| compound | space group | functional | remark | result | measured |
|---|---|---|---|---|---|
| LuZn2Ga2 | #139 | r2SCAN | - | volume 17.3 Å3/atom | - |
| 1T-TiSeS | - | r2SCAN+rVV10 | - | formation energy per atom -1.41 eV atom⁻¹ | - |
| NpTcB4 | #65 | r2SCAN | - | formation energy per atom -0.62 eV atom⁻¹ | - |
| Li2SnF6 | #162 | HSE06 | - | volume 10.9 Å3/atom | - |
| CsNaHfF6 | #62 | r2SCAN+rVV10 | - | theoretical minimum direct band gap 7.89 eV | - |
| TcSi | Pm-3m | r2SCAN | - | crystal density 8.18 g/cm3; ΔE vs. competing phases 100 meV atom⁻¹; E_coh 5.89 eV atom⁻¹; DOS at the Fermi level 0.63 per eV per atom | TcSi (P213): density = 7.848 g/cm³ (X-ray) |
| Bi2GeTeSe3 | #160 | r2SCAN+rVV10 | without LO-TO splitting | highest optical phonon frequency at Γ 180 1/cm | - |
| rock-salt ZrS | Fm-3m | r2SCAN | - | formation energy per atom -1.56 eV atom⁻¹ | - |
| Tl3Mn5O14 | #166 | r2SCAN+U | - | formation energy per atom -1.52 eV atom⁻¹ | - |
| Cs2NaRhF6 | #225 | r2SCAN+rVV10 | - | magnetization M 0.00 μB per atom | - |
| Cs2ZrSeCl4 | #99 | PBE0 | - | theoretical minimum direct band gap 4.02 eV; crystal density 3.20 g/cm3 | - |
| NaVO3 | #148 | r2SCAN | - | magnetization M 0.00 μB per atom | - |